DFT results

According to GGA-PBEsol, the (001) surface plane of zirconium tantalum carbide (Zr₂TaC₃) (I4/mmm) (13.8 Å film) has a γ_surf of 1.71 J m⁻².
At the MACE-MPA-0 (machine-learned potential) level, Si₃GeSn₂ (Imm2) shows a formation enthalpy of 0.13 eV/atom.
According to GGA-PBE, B(Ge) (site 2 of 2) in SnGe₂SiO₈ (Imm2) (25% B) (remark: doubtful: the moment doesn't fit the electron count, so bands are partly filled on this k-mesh) has a net spin magnetic moment per cell of 0.829 μ_B and a largest local magnetic moment (spin contribution) of 0.126 μ_B.
According to HSE06@PBE, the (11-20) surface plane of magnesium cadmium zinc sulfide (MgCdZn₂S₄) (P3m1) (5.9 Å film) has a calculated direct band gap of 3.623 eV.
At the r²SCAN level, a (001) film of CrO2 (about 7 Å thick) shows a net spin moment of 0.67 Bohr magnetons per atom.
At the SevenNet-l3i5 (machine-learned potential) level, SnPbSeTe (I-4m2) shows a volume of 31.6 Å3/atom.
At the PBE+D3(BJ) level, Ti₃F₆Br₅Cl (C2) (remark: doubtful) shows an effective mass of electrons of 1.49 m_e.
According to GGA-PBEsol, a (100) film of AlCu intermetallic (about 9 Å thick, with Pt for the outermost Al) has a mean nearest-neighbor separation of 2.420 angstrom, an out-of-plane distance between the outermost atoms of 7.373 angstrom and a separation between a replacement atom and the closest atom in the rest of the thin film of 2.409 angstrom.